According to r2SCAN on HSE06 geometries, Cu at the Hf position in m-HfO2 (charge 0, spin 1/2, about C1 symmetry, nucleus: O with 3 Hf at 2.07 to 2.15 Å, 2.66 Å from the atom with the most spin) (remark: a lower, rearranged state exists) has an eQV_zz/h at the ¹⁷O nucleus of 1.02 MHz and a site spin magnetisation (Voronoi-cell integration) of 0.033 electrons.

At the r2SCAN on HSE06 geometries level, As on Si's site next to B on Si's site in alpha-quartz SiO2 (P3221) (charge -1, spin 1/2, about C1 symmetry, nucleus: O with 1 B at 1.49 Å and 1 As at 1.77 Å, 1.77 Å from the atom with the most spin) (remark: this charge is never the stable one) shows an eQV_zz/h at the ¹⁷O nucleus of -7.29 MHz and a site spin magnetisation (Voronoi-cell integration) of 0.278 electrons.

At the r2SCAN on HSE06 geometries level, a vacancy of O in alpha-Al2O3 (R-3c) (charge -1, spin 1/2, about C1 symmetry, nucleus: O with 4 Al at 1.84 to 1.95 Å, 3.15 Å from the atom with the most spin) (remark: this charge is never the stable one) shows an eQV_zz/h at the ¹⁷O nucleus of 1.69 MHz and a site spin magnetisation (Voronoi-cell integration) of 0.023 electrons.